DFT results

Li3Cd2In3 [Immm, orthorhombic] by phonons alone in r²SCAN, at 300 K => electronic mean free path ℓ at T = 300 K from r²SCAN, with any spin–orbit coupling correction included 11.2 nm, r2SCAN electron-phonon resistivity at 300 K, SOC-corrected where applicable 10.29 μΩ·cm
Sc2GaAs [Cmcm, orthorhombic] by phonons alone in r²SCAN, at 300 K => electronic mean free path ℓ at T = 300 K from r²SCAN, with any spin–orbit coupling correction included 8.2 nm, phonon contribution to the electrical resistivity at 300 K 34.69 μΩ·cm